Compound & Symmetry & System & Method & Remark & Substitutional energy [eV] \\
\hline
SnGeSiN4 & Pm, monoclinic & point defect Al_Sn (site 1 of 2), on 1 of 4 sublattice sites & PBE & doubtful & -2.79 \\
InGa3Te2Se2 & P3m1, trigonal & point defect Hg_Ga (next to 1 Ga and 3 Se), on 1 of 12 sublattice sites & PET-OMat-S+D3(BJ) (machine-learned potential) & - & 0.80 \\
Zr2Ti2CN3 & R-3m, rhombohedral & point defect F_N (next to 3 Ti and 3 Zr), on 1 of 12 sublattice sites & PBEsol & - & -0.17 \\
Cd6SSe5 & R3, rhombohedral & point defect Sb_Cd (site 3 of 4), on 1 of 12 sublattice sites & PBEsol & doubtful: it includes the strain energy of another functional's geometry & 2.48 \\
CsCdBr3 & P63/mmc & Sb substituting for Cd, 1 in 6 & SCAN & doubtful: it includes the strain energy of another functional's geometry & 3.12 \\
InAlO3 & P1 & Zr substituting for Al (6-fold site), 1 in 6 & PBE & - & -1.06 \\
ScLuAl2O6 & P-3m1 & F substituting for O (site 1 of 3), 1 in 18 & PBEsol & doubtful: it includes the strain energy of another functional's geometry & 1.66 \\
VOF & R-3m & Ti substituting for V, 1 in 8 & PBEsol & - & -1.56 \\
CsCl-type LaZn & Pm-3m, cubic & point defect Li_Zn, on 1 of 16 sublattice sites & PBE & - & 0.68 \\
Ta4NbN5 & P-6m2, hexagonal & point defect Zr_Nb, on 1 of 4 sublattice sites & PBE & doubtful: it includes the strain energy of another functional's geometry & -0.49 \\
TiSi2 (titanium disilicide) & C2/c, monoclinic & point defect Ge_Si (12-fold site), on 1 of 20 sublattice sites & PBEsol & - & 0.31 \\
AlGa3O6 & R3, rhombohedral & point defect In_Al, on 1 of 4 sublattice sites & PBEsol & - & 4.37 \\